{"compound": "free-standing (110) film of 16 cation layers cut from zinc blende (F-43m) AlN", "system": "indexed with a = 4.4 Å, b = 4.4 Å, c = 4.4 Å, no adsorbates", "method": "one-shot HSE06 on r²SCAN+rVV10 orbitals and geometries", "remark": "not checked against measurements", "surface formation energy (mean of both faces) [J m⁻²]": 2.46, "E − E_bulk(wurtzite, P63mc) [meV per cation]": 309.6, "energy of the crystal that it was cut from relative to the bulk wurtzite (P63mc) phase [meV per cation]": 51.4}